Computed values

## Cu [#225], vacancy-trapped oxygen, vacancies in equilibrium, under 1 bar each of H2O and H2, if no compound forms
r²SCAN+rVV10 on rescaled r²SCAN geometries results
remark: not checked against measurements
log10 of the solubility in O atoms per host atom (100 °C): -35.9
log10 of the solubility in O atoms per host atom (400 °C): -20.3
log10 of the solubility in O atoms per host atom (800 °C): -12.8

## Mo [Im-3m], interstitial O, under 1 bar of O2, if no compound forms
r²SCAN+rVV10 on rescaled r²SCAN geometries results
remark: the same calculation in r2SCAN missed its lab check on heats of solution; beyond the dilute limit, so only a formal value
log10 of the solubility in O atoms per host atom (100 °C): 0.7
log10 of the solubility in O atoms per host atom (400 °C): -1.0
log10 of the solubility in O atoms per host atom (800 °C): -1.7

## RhSi (rhodium silicide) [#62], interstitial oxygen atom (O<sub>i</sub>), under 1 bar each of H2O and H2, if no compound forms
RPBE on rescaled r²SCAN geometries results
remark: not checked against measurements
log10 of the solubility in O atoms per host atom (100 °C): -40.8
log10 of the solubility in O atoms per host atom (400 °C): -23.7
log10 of the solubility in O atoms per host atom (800 °C): -15.6

## Pd [Fm-3m], interstitial O, under 1 bar of O2, if no compound forms
PBEsol on rescaled r²SCAN geometries results
remark: the same calculation in r2SCAN missed its lab check on heats of solution; run without spin, though r2SCAN would give the crystal moments
log10 of the solubility in O atoms per host atom (100 °C): -16.0
log10 of the solubility in O atoms per host atom (400 °C): -10.9
log10 of the solubility in O atoms per host atom (800 °C): -8.5

## Os [P63/mmc], O trapped at a vacancy, vacancies in equilibrium, under 1 bar of O2, if no compound forms
PBEsol on rescaled r²SCAN geometries results
remark: not checked against measurements
log10 of the solubility in O atoms per host atom (100 °C): -37.4
log10 of the solubility in O atoms per host atom (400 °C): -22.8
log10 of the solubility in O atoms per host atom (800 °C): -15.9

## Zr [#194], vacancy-trapped oxygen, vacancies in equilibrium, under 1 bar each of H2O and H2, if no compound forms
PBEsol on rescaled r²SCAN geometries results
remark: not checked against measurements; a site further from the vacancy may bind it more; beyond the dilute limit, so only a formal value
log10 of the solubility in O atoms per host atom (100 °C): 13.8
log10 of the solubility in O atoms per host atom (400 °C): 7.1
log10 of the solubility in O atoms per host atom (800 °C): 4.2

## CoSi (cobalt silicide) [#198], interstitial oxygen atom (O<sub>i</sub>), under 1 bar each of H2O and H2, if no compound forms
r²SCAN+rVV10 on rescaled r²SCAN geometries results
remark: not checked against measurements
log10 of the solubility in O atoms per host atom (100 °C): -49.2
log10 of the solubility in O atoms per host atom (400 °C): -28.3
log10 of the solubility in O atoms per host atom (800 °C): -18.5

## Ta<sub>2</sub>N (tantalum nitride) [#162], interstitial oxygen atom (O<sub>i</sub>), under 1 bar of O2, if no compound forms
PBEsol on rescaled r²SCAN geometries results
remark: not checked against measurements; beyond the dilute limit, so only a formal value
log10 of the solubility in O atoms per host atom (100 °C): 18.8
log10 of the solubility in O atoms per host atom (400 °C): 8.1
log10 of the solubility in O atoms per host atom (800 °C): 3.2

## Au [#225], vacancy-trapped oxygen, vacancies in equilibrium, under 1 bar of O2, if no compound forms
r²SCAN+rVV10 on rescaled r²SCAN geometries results
remark: not checked against measurements
log10 of the solubility in O atoms per host atom (100 °C): -20.4
log10 of the solubility in O atoms per host atom (400 °C): -12.8
log10 of the solubility in O atoms per host atom (800 °C): -9.2

## Hf [P63/mmc], O trapped at a vacancy, vacancies in equilibrium, under 1 bar each of H2O and H2, if no compound forms
RPBE on rescaled r²SCAN geometries results
remark: not checked against measurements; a site further from the vacancy may bind it more; beyond the dilute limit, so only a formal value
log10 of the solubility in O atoms per host atom (100 °C): 7.9
log10 of the solubility in O atoms per host atom (400 °C): 3.9
log10 of the solubility in O atoms per host atom (800 °C): 2.1

## Ir [#225], interstitial oxygen atom (O<sub>i</sub>), under 1 bar of O2, if no compound forms
RPBE on rescaled r²SCAN geometries results
remark: the same calculation in r2SCAN missed its lab check on heats of solution
log10 of the solubility in O atoms per host atom (100 °C): -40.4
log10 of the solubility in O atoms per host atom (400 °C): -24.5
log10 of the solubility in O atoms per host atom (800 °C): -17.1

## Pt [#225], vacancy-trapped oxygen, vacancies in equilibrium, under 1 bar of O2, if no compound forms
r²SCAN+rVV10 on rescaled r²SCAN geometries results
remark: not checked against measurements; run without spin, though r2SCAN would give the crystal moments
log10 of the solubility in O atoms per host atom (100 °C): -19.1
log10 of the solubility in O atoms per host atom (400 °C): -12.3
log10 of the solubility in O atoms per host atom (800 °C): -9.1

## Ni<sub>3</sub>Si (nickel silicide) [#221], interstitial oxygen atom (O<sub>i</sub>), under 1 bar each of H2O and H2, if no compound forms
RPBE on rescaled r²SCAN geometries results
remark: not checked against measurements
log10 of the solubility in O atoms per host atom (100 °C): -49.1
log10 of the solubility in O atoms per host atom (400 °C): -28.2
log10 of the solubility in O atoms per host atom (800 °C): -18.3

## Ni [Fm-3m], interstitial O, ferromagnetic, under 1 bar of O2, if no compound forms
PBEsol on rescaled RPBE geometries results
remark: the same calculation in RPBE missed its lab check on heats of solution
log10 of the solubility in O atoms per host atom (100 °C): -11.2
log10 of the solubility in O atoms per host atom (400 °C): -8.3
log10 of the solubility in O atoms per host atom (800 °C): -6.8

## intermetallic Ni<sub>3</sub>Al [#221], interstitial oxygen atom (O<sub>i</sub>), under 1 bar of O2, if no compound forms
r²SCAN+rVV10 on rescaled r²SCAN geometries results
remark: not checked against measurements; run without spin, though r2SCAN would give the crystal moments; beyond the dilute limit, so only a formal value
log10 of the solubility in O atoms per host atom (100 °C): 1.7
log10 of the solubility in O atoms per host atom (400 °C): -1.2

## TaC [Fm-3m], interstitial O, under 1 bar each of H2O and H2, if no compound forms
PBEsol on rescaled r²SCAN geometries results
remark: not checked against measurements
log10 of the solubility in O atoms per host atom (100 °C): -64.2
log10 of the solubility in O atoms per host atom (400 °C): -36.4
log10 of the solubility in O atoms per host atom (800 °C): -23.4

## intermetallic Mo<sub>3</sub>Al [#223], interstitial oxygen atom (O<sub>i</sub>), under 1 bar each of H2O and H2, if no compound forms
r²SCAN+rVV10 on rescaled r²SCAN geometries results
remark: not checked against measurements
log10 of the solubility in O atoms per host atom (100 °C): -31.4
log10 of the solubility in O atoms per host atom (400 °C): -18.1
log10 of the solubility in O atoms per host atom (800 °C): -11.7

## TaN (tantalum nitride) [#187], interstitial oxygen atom (O<sub>i</sub>), under 1 bar each of H2O and H2, if no compound forms
PBEsol on rescaled r²SCAN geometries results
remark: not checked against measurements
log10 of the solubility in O atoms per host atom (100 °C): -40.9
log10 of the solubility in O atoms per host atom (400 °C): -23.9
log10 of the solubility in O atoms per host atom (800 °C): -16.0

## W [#223], interstitial oxygen atom (O<sub>i</sub>), under 1 bar each of H2O and H2, if no compound forms
r2SCAN results
remark: this method missed its lab check on heats of solution
log10 of the solubility in O atoms per host atom (100 °C): -28.8
log10 of the solubility in O atoms per host atom (400 °C): -17.1
log10 of the solubility in O atoms per host atom (800 °C): -11.4

## intermetallic Al<sub>3</sub>Sc [#221], interstitial oxygen atom (O<sub>i</sub>), under 1 bar of O2, if no compound forms
r²SCAN+rVV10 on rescaled r²SCAN geometries results
remark: not checked against measurements; beyond the dilute limit, so only a formal value
log10 of the solubility in O atoms per host atom (100 °C): 37.7
log10 of the solubility in O atoms per host atom (400 °C): 18.9
log10 of the solubility in O atoms per host atom (800 °C): 10.3

## Ti5Si3 [P63/mcm], interstitial O, under 1 bar of O2, if no compound forms
PBEsol on rescaled r²SCAN geometries results
remark: not checked against measurements; beyond the dilute limit, so only a formal value
log10 of the solubility in O atoms per host atom (100 °C): 71.5
log10 of the solubility in O atoms per host atom (400 °C): 37.2
log10 of the solubility in O atoms per host atom (800 °C): 21.4

## Al [#225], vacancy-trapped oxygen, vacancies in equilibrium, under 1 bar each of H2O and H2, if no compound forms
r²SCAN+rVV10 on rescaled r²SCAN geometries results
remark: not checked against measurements; beyond the dilute limit, so only a formal value
log10 of the solubility in O atoms per host atom (100 °C): 7.3
log10 of the solubility in O atoms per host atom (400 °C): 3.5
log10 of the solubility in O atoms per host atom (800 °C): 1.9